Calculated properties

formula; space group; system; theory; remark; result
BaTaO3; Pm-3m; +1.5% biaxial strain in the (111) plane; PET-OMAD-S (machine-learned potential); -; lowest zone-center optical phonon frequency (negative if imaginary) 98.75 cm-1
intermetallic Co₂AlNi; P6̄m2, #187; -; DFT (PBE); -; magnetization M 0.85 μ_B/atom
intermetallic Ta₂WRu; P4/mmm, #123; uniaxial strain ε = -3% along [110]; DFT (PBEsol); -; lowest zone-center optical phonon frequency (negative if imaginary) 91.09 cm-1
zincblende Si₀.₅Ge₀.₅; F4̄3m, #216; +2% strain along [111], no Poisson relaxation; DFT (PBEsol); -; calculated minimum direct energy gap 1.270 eV
Cu₂SiO₄; I4₁/amd, #141; uniaxial strain ε = +1.5% along [001]; DFT (PBEsol); -; average volume per atom 10.7 Å³ per atom
lithium manganese vanadium oxide (Li₂MnV₃O₈); R3m, #160; uniaxial strain ε = -1% along [0001]; DFT (PBE); -; mean transverse strain ε_trans 0.228 %
Li2H2OSe; Pm; -; PBE+D3(BJ); -; average Se-site bond length (first coordination sphere) 1.496 Å
intermetallic AuZnGa; F4̄3m, #216; -; DFT (PBEsol); -; ΔEf -0.20 eV/atom
intermetallic Ag₃Cu₄Al₃; P3m1, #156; +3% (0001) biaxial strain; EAM (force field); -; "E_strain 14.26 meV per atom; average in-plane stress (tensile positive) 4.687 GPa"
barium tin titanium oxide (Ba₂SnTiO₆); Fm3̄m, #225; +2% (001) biaxial strain; DFT (PBE); -; calculated energy gap 2.43 eV
lutetium silver sulfide (LuAgS₂); I4₁/amd, #141; +1.6% (100) biaxial strain; PET-OMat-S (machine-learned potential); without LO-TO splitting; highest optical phonon frequency at Γ 307 cm-1
intermetallic Ta₂NbAl₉; Fmmm, #69; -; PET-OMat-S (machine-learned potential); -; lowest zone-center optical phonon frequency (negative if imaginary) 89.63 cm-1